Simulation summary

| Compound | Functional | Remark | Adsorption Gibbs free energy ΔG_ads(T, p) at T = 200 °C and p = 10 Pa, harmonic approximation [eV] | Adsorption Gibbs free energy ΔG_ads(T, p) at T = 300 °C and p = 10 Pa, harmonic approximation [eV] | Adsorption Gibbs free energy ΔG_ads(T, p) at T = 400 °C and p = 10 Pa, harmonic approximation [eV] |
|---|---|---|---|---|---|
| AlCl₂F* on Al-terminated Al₃Ti(110) | RPBE//rev-vdW-DF2 | the same calculation in rev-vdW-DF2 missed its lab check on binding energies | -0.07 | 0.19 | 0.45 |